Computed values

crystal & symmetry & system & method & remark & result \\
\hline
monoclinic HfO2 & P21/c & Ta on Hf's site next to interstitial H, net spin 1 μB at charge -1 and 2 μB at charge -2, in a metastable form at charge -1 & DD-r2SCAN & the pair isn't bound at some charges; the host also self-traps holes; such values missed their lab check & emission FWHM at 0 K for hole capture in charge state -2 0.53 eV \\
β-Si3N4 & - & Ta_{i} center, net spin 2 μB at charge +1 and 1 μB at charge 0 & HISS & such values missed their lab check & emission linewidth at 0 K for electron capture by the +1 charge state 0.52 eV; emission FWHM at 0 K for hole capture in charge state 0 0.55 eV \\
m-ZrO2 & - & N_{O} center, on the O site with 4 Zr neighbours at a mean 2.21 Å, net spin 1 μB at charge 0 and 0 μB at charge -1, in a metastable form at charge 0 & HISS & one charge is never the lowest (negative U); the host also self-traps holes; such values missed their lab check & emission FWHM at 0 K for hole capture in charge state -1 0.56 eV \\
diamond cubic Si & Fd-3m, cubic & (Li_{i}–Au_{Si}) defect complex, net spin 3 μB at charge +1 and 2 μB at charge 0 & r2SCAN & the spin is unsure; a lower electronic state was found; such values missed their lab check & emission linewidth at 0 K for electron capture by the +1 charge state 0.10 eV \\
rutile TiO2 & P42/mnm, tetragonal & Au_{Ti} center, net spin 1 μB at charge 0 and 0 μB at charge -1, in a metastable form at charge 0 and -1 & HISS & one charge is never the lowest (negative U); depends on the cell's size; a lower state was found; such values missed their lab check & emission linewidth at 0 K for electron capture by the 0 charge state 0.59 eV \\
4H-SiC & P63mc, hexagonal & (V_{Si}–Al_{Si}) defect complex, on the hexagonal site of Si and the quasi-cubic site of Si, net spin 1 μB at charge 0 and 2 μB at charge -1, in a metastable form at charge 0 & DD-r2SCAN & the same atoms are lower as another defect; may be a broken-symmetry spin state; the spin is unsure; the pair isn't bound at some charges; such values missed their lab check & emission linewidth at 0 K for electron capture by the 0 charge state 0.36 eV; emission FWHM at 0 K for hole capture in charge state -1 0.28 eV \\
corundum (Al2O3) & - & (V_{O}–Ga_{Al}) defect complex, net spin 0 μB at charge 0 and 1 μB at charge -1 & HSE06 & such values missed their lab check & emission FWHM at 0 K for hole capture in charge state -1 0.68 eV \\